Computed values

[harmonic transition-state theory on rev-vdW-DF2] H–N bond scission in adsorbed NH to give adatoms on Ru(0001) precovered with NH at 9.8 nm⁻², 1.02 nm² cell (remark: this method missed its lab check on clean surfaces' barriers; the layer rearranges into a higher form than its reference, and a lower one may exist): log10 of the forward rate coefficient in s⁻¹ at 200 °C = 2.5, log10 of the forward rate coefficient in s⁻¹ at 300 °C = 4.4, log10 of the forward rate coefficient in s⁻¹ at 400 °C = 5.8, log10 of the reverse reaction rate per site in s⁻¹ at unit coverages and 300 °C = 6.6
[HISS] V_O with added N near the a-HfO2/a-InGa3Zn2O8 interface, 2.5 Å into the amorphous InGa3Zn2O8 from interface 1 (remark: one site in one model; includes a wider rearrangement of the stack; the same calculation in HSE06 missed its lab check): defect level (+1/0) above E_V of a-InGa3Zn2O8 = 2.67 eV
[CCSD(T)//ωB97X-D3(BJ)] the gas-phase dissociative electron attachment e⁻ + InMe2(iPr) → InMe2⁻ + iPr (remark: not checked against measurements): thermodynamic threshold energy at 0 K = 1.03 eV
[r2SCAN+rVV10 on rev-vdW-DF2 geometries] (101) face of α-cristobalite (SiO2) bearing 4.9 single silanol groups per square nanometre, ordered monolayer of the silanetriol C6H3F5O3Si (O-H* + R-Si(OH)3 → O-Si(OH)2R* + H2O, R = pentafluorophenyl), 2.45 molecules per nm², 1 per cell (remark: this kind of calculation missed its lab check; such changes were mostly too negative; the silanes aren't cross-linked): change in work function after coating, taken as the vacuum-level step with band bending neglected = 0.63 eV
[PBEsol] silver in Fm-3m, #225, S adatom on the (111) surface, unreconstructed, with the A step (close-packed, with a square microfacet), on the vicinal (557) surface with terraces 14.1 Å wide, one S per 8.6 Å of step, with S at the step, in an fcc hollow, bonded to 1 Ag of the step's edge and 2 Ag of the terrace: height relative to the unrelaxed step edge = 1.62 angstrom, lateral offset from the unrelaxed step edge toward the lower terrace = -1.48 angstrom, nearest S–Ag separation = 2.39 angstrom
[rev-vdW-DF2//r2SCAN+rVV10] five-coordinate site of α-AlF3(01-12), reaction Al* + F* + Zn(C2H5)2(g) → Al(C2H5)* + ZnF(C2H5)(g) at a top Al atom (originally bonded to 5 F), 1.92 nm² cell (remark: not checked against measurements; a state may be metastable): energy change on ligand uptake = 1.26 eV
[transition-state theory on rev-vdW-DF2//r2SCAN+rVV10] bare Mo(110) surface, reaction MoO2Cl2 → MoO2Cl* + Cl* at a full inhibitor layer of N,N-dimethylaniline (bound by PhNMe2 → C8H10N* + ½ H2; 2.0 per nm²), less one molecule per cell,, 1.54 nm² cell, gas at 10 Pa (remark: not checked against measurements; a lower path may exist; from a constrained structure, not a true saddle; its electronic state is in doubt; the top may be a constrained point on the way into the layer; with estimated vibrations): log₁₀ of the net reaction rate per surface site (s⁻¹) at 250 °C, side reactions ignored = -20.3, log₁₀ of the net reaction rate per surface site (s⁻¹) at 400 °C, side reactions ignored = -12.7, log₁₀ of the net reaction rate per surface site (s⁻¹) at 550 °C, side reactions ignored = -7.9
[scalar-relativistic PBE0] an isolated pair of neutral Ne and Hg atoms, lowest electronic state found, relative to the separate atoms (remark: not checked against measurements): interaction energy at a separation of 1.2 Å = 43.89 eV, interaction energy at a separation of 1.3 Å = 28.74 eV, interaction energy at a separation of 1.4 Å = 18.98 eV, interaction energy at a separation of 1.5 Å = 12.67 eV, interaction energy at a separation of 1.6 Å = 8.558 eV, interaction energy at a separation of 1.8 Å = 4.033 eV
[r2SCAN] amorphous 1:1:2 indium-gallium-zinc oxide, O atom (bonded to 2 Ga and 1 Zn at 1.83 to 2.00 Å), defect-free, quenched sample 1 (remark: such values missed their lab check; a learned potential made the glass): oxygen-17 quadrupolar coupling C_Q = 4.76 MHz, electric field gradient asymmetry parameter = 0.68
[LAK on r2SCAN geometries] amorphous InGaZnO4, In atom (bonded to 5 O; 3.24 Å from the defect) at interstitial H (charge +1; as a hydroxyl; nearest metals Ga at 2.4 Å, Zn at 2.5 Å, Zn at 2.7 Å, Zn at 2.8 Å and Ga at 3.0 Å) (remark: such values missed their lab check, which had only other elements; a learned potential made the glass): C_Q(¹¹⁵In) = 341 MHz
[r2SCAN] S at the Σ5 (001) twist grain boundary in fcc Cu, 1.56 solute atoms per nm² (remark: this method missed its lab check): min. E_seg, E(most stable segregation site) − E(most stable site in bulk Cu) = -0.70 eV
[binary-encounter-Bethe (BEB) theory on Hartree-Fock orbitals with an ωB97M-V threshold] gaseous Zr(NEt2), name: (diethylamido)zirconium (remark: not checked against measurements; Hartree-Fock's electronic state may differ from DFT's; a ground state's spin is unsure): maximum total EI cross section = 18.8 Å², E(σ_max) for electron-impact ionization = 66 eV
[r2SCAN+rVV10] polar orthorhombic (Pca21) ZrO2 with Ti on 6.25% of the cation sites, clamped to the polar phase's (001) plane at -3% biaxial strain, in its own lowest orientation, one quasi-random Zr30Ti2O64 cell: average QTAIM atomic charge of Ti = 2.35 e, average QTAIM atomic charge of Zr = 2.69 e, average QTAIM atomic charge of O = -1.33 e
[r2SCAN+rVV10] polar o-phase (Pca21) ZrO2 (011) film with 8 layers of metal ions and vacuum on both sides, polar axis c, at -3% biaxial strain, with 1 × (OH⁻ added on the positive face and H⁺ added on the negative face) per 36 Å² cell (remark: not checked against measurements; it may have no barrier to the lower form; only metastable): interplanar spacing of cation planes 7 and 8, indexed from the surface the polarization points toward = 1.612 angstrom
[r2SCAN+rVV10] coherently strained Ag on Ta(100), 2 monolayers: WF = 3.86 eV, shortest distance between the first layer and substrate Ta atoms = 2.89 angstrom, q_Bader per atom (first layer) = -0.44 e, magnitude of the Hirshfeld spin population N↑ − N↓ per atom in the top layer = 0.00 μB, ε_d − E_F (top layer) = -4.41 eV
[DD-PBE0 on HSE06 geometries] silicon, Al_{Si}-Cr_{i}, charge 0, spin 5/2, about C3v symmetry, nucleus: Si with 4 Si at 2.35 to 2.36 Å, 4.5 Å from the atom with the most spin, mean of 6 alike (remark: the isotropic part lacks core polarization): ²⁹Si isotropic hf coupling (A_xx + A_yy + A_zz)/3 = -3.20 MHz, ²⁹Si anisotropic HFCC A_aniso (A∥ = A_iso + 2A_aniso) = -0.20 MHz
[harmonic transition-state theory on r2SCAN+rVV10//rev-vdW-DF2] the reaction HCl* + O* → OH* + Cl* on W(110) (remark: the same calculation in rev-vdW-DF2 missed its lab check on barriers; no saddle, as the path falls straight to the products): common logarithm of the rate constant of the forward reaction in s⁻¹ per site, at 200 °C and unit coverages = 13.0, common logarithm of the rate constant of the forward reaction in s⁻¹ per site, at 300 °C and unit coverages = 12.9, common logarithm of the rate constant of the forward reaction in s⁻¹ per site, at 400 °C and unit coverages = 12.7, log10 of the reverse reaction rate per site in s⁻¹ at unit coverages and 300 °C = 4.3
[RPBE] Al at the coincidence interface of Cu(111) with Ti(0001), one solute atom per 0.66 nm², matched at 4:3 surface cells, rotated by 30°, Ti strained by -0.6% and -0.6% (remark: not checked against measurements; an idealized interface, with no sites tried inside the Ti): solute segregation energy to the lowest-energy site from a substitutional site in bulk Cu (negative if bound) = -0.02 eV
[DD-r2SCAN] wurtzite GaN in P63mc, Rh on Ga's site, in its lowest form at each charge (remark: not checked against measurements): donor level (0/+1) above E_v = 1.62 eV, pressure coefficient of ε(+1/0) − E_V = 6 meV/GPa, linear pressure coefficient of E_CBM − ε(+1/0) = 32 meV/GPa
[HSE06-D3(BJ)//r2SCAN+rVV10] non-crystalline HfO2 with 6.7 surface OH groups per square nanometer, reaction C6H5S* + H2O → PhSH + OH* at a full inhibitor layer of benzenethiol (bound by PhSH + OH* → C6H5S* + H2O; 4.2 per nm²), 1.19 nm² cell (remark: r2SCAN+rVV10 missed its lab check on layers' densities and losses; one patch of a glass that a learned potential made): ΔE_rxn (separated reactants → adsorbed products) = -0.52 eV, ΔE_rxn (separated reactants → separated products) = 0.42 eV, E_des of the gaseous product = 0.94 eV
[rev-vdW-DF2] Ir(MeCp) adsorbed on Ir(211): q_Bader(ads) = 0.32 e, adsorption-induced work function change at a coverage of one adsorbate per 1.09 nm² = -1.18 eV, highest adsorbate normal-mode frequency (harmonic approximation) = 3152 cm^-1
[HSE06 on r2SCAN geometries] ZnO (P63mc) with Ti on 2.78% of the Zn sites (1.2×10²¹ cm⁻³), periodic array of neutral dopants, at the undoped r2SCAN lattice, no spin-orbit coupling (remark: this method missed its lab check): height of the Fermi level above the valence band top = 3.980 eV, absorption-edge blueshift = 1.678 eV, electron effective mass from the plasma frequency = 0.535 m_0, bare plasma energy = 2.46 eV
[HSE06 + Boltzmann transport with a constant relaxation time] rhodium, r2SCAN structure (remark: the same calculation in r2SCAN missed its lab check on Hall coefficients for a constant mean free path): ordinary low-field Hall coefficient R_H at 295 K (negative for electrons) = -0.126 ×10⁻¹⁰ m³/C
[HSE06] 3C-silicon carbide, B_{C} center, charge -1: boron–silicon distance for the 4 closest silicon neighbors = 1.90 angstrom, stretching force constant between boron and each of its 4 nearest silicon atoms = 13.9 eV/Å²
[ωB97X-D3(BJ)] transition state of the gas-phase ligand exchange Ir(MeCp)(chd) + AlH3 → IrH(chd) + AlH2(MeCp), singlet path, step 1 of 2; chd: 1,3-cyclohexadiene: distance between the Al and C atoms that become bonded in the reaction = 2.41 angstrom, Al–C Mayer BO (bond made in the reaction) = 0.38
[scalar-relativistic PBE0] an isolated pair of neutral Cs and Pt atoms, lowest electronic state found, relative to the separate atoms (remark: not checked against measurements; lacks spin-orbit coupling, which matters here): interaction energy at a separation of 1.2 Å = 136.9 eV, interaction energy at a separation of 1.3 Å = 86.68 eV, interaction energy at a separation of 1.4 Å = 54.68 eV, interaction energy at a separation of 1.5 Å = 34.04 eV, interaction energy at a separation of 1.6 Å = 20.61 eV, interaction energy at a separation of 1.8 Å = 6.230 eV
[a collision-limit estimate on CCSD(T)//PBE0-D3(BJ)] gas-phase reaction WFCl5 → WCl5 + F (remark: not checked against measurements; spin-orbit coupling is treated only roughly): log10 of an upper bound on the high-pressure rate constant in s⁻¹ at 200 °C = -22.0, log10 of an upper bound on the high-pressure rate constant in s⁻¹ at 300 °C = -15.2, log10 of an upper bound on the high-pressure rate constant in s⁻¹ at 400 °C = -10.4
[scalar-relativistic LDA] Te–I pair (neutral atoms, isolated), lowest electronic state found, relative to the separate atoms (remark: not checked against measurements): interaction energy at a separation of 0.35 Å = 9886.0 eV, interaction energy at a separation of 0.4 Å = 6936.6 eV, interaction energy at a separation of 0.45 Å = 4993.8 eV, interaction energy at a separation of 0.5 Å = 3688.7 eV, interaction energy at a separation of 0.6 Å = 2064.9 eV, interaction energy at a separation of 0.7 Å = 1226.4 eV
[r2SCAN] amorphous GaZnO_x (Ga/Zn = 1/1), O atom (bonded to 2 Ga and 1 Zn; 3.46 Å from the defect) at interstitial H (charge -1; as a hydroxyl; nearest metals Ga at 2.4 Å, Ga at 2.5 Å, Zn at 2.5 Å, Ga at 2.7 Å and Ga at 2.9 Å) (remark: not checked against measurements; a learned potential made the glass; metals trap two of the electrons, and in HSE06 such forms are almost never as stable as charge +1; includes a lasting rearrangement of the glass; without the cell's charged background, about 0.2 eV higher per unit of positive charge; with the core hole its sign may differ): initial-state ΔBE(O 1s) vs. the O mean in the defect-free film = -0.21 eV, ΔE_B(O 1s, initial state) with respect to the same site in the defect-free cell = -0.07 eV
[DD-r2SCAN] β-silicon nitride, Rh_{Si} center, net spin 1 μB at charge 0 and 2 μB at charge -1 (remark: such values missed their lab check): relaxation energy in charge state 0, from the equilibrium geometry of charge state -1 = 0.73 eV, Huang–Rhys factor S for relaxation in charge state 0 from the geometry of charge state -1 = 13, ħΩ (charge 0, 0/-1 configuration coordinate) = 45 meV, relaxation energy in charge state -1, from the equilibrium geometry of charge state 0 = 0.77 eV, Huang–Rhys factor S for relaxation in charge state -1 from the geometry of charge state 0 = 14, ħΩ (charge -1, 0/-1 configuration coordinate) = 45 meV
[optB86b-vdW] 3R-stacked bilayer WSe2 (AbA BcB), under a vertical pressure of 1 GPa, sites lettered from the bottom, anions in capitals (remark: not checked against measurements): E_VBM − E_vac (top side) = -5.149 eV, E_C − E_vac,top = -3.857 eV
[rev-vdW-DF2] reaction cyclo[CCCHCHCH]* → CHCHCHCC* on Al-terminated θ-CuAl2(001) (remark: this method missed its lab check; the surface itself rearranges): reaction barrier measured from the adsorbed reactant = 1.67 eV